## InGaZnO4 (amorphous, quench rate = 3 K/ps), O atom (bonded to 1 In, 1 Ga and 2 Zn at 2.00 to 2.36 Å), pristine, quenched model 3
r²SCAN with semicore states results
remark: such values missed their lab check; a learned potential made the glass
¹⁷O QCC (C_Q): 2.35 MHz

## amorphous SiO2 surface with 4.1 OH groups per nm², band of the C-C stretch of CH3 bonded to C (mixed with the N-C stretch of CH3 bonded to N; one mode per cell) at the reacting site before the step O-H* + O-Hf(NEtMe)3* → (O)2Hf(NEtMe)2* + HNEtMe (earlier: Hf(NEtMe)4 binds at O-H and loses NEtMe as HNEtMe), cell area 1.5 nm²
r²SCAN+rVV10 results
remark: such values missed their lab check in r2SCAN+rVV10; one small patch, and a learned potential made the glass
ω_harm: 1037 cm^-1